Computed values

MN15 gives MgZnGeO4 (Imma, No. 74) a mixing energy relative to Mg2GeO4 and Zn2GeO4 in the Fd-3m structure of -2.417 meV atom⁻¹.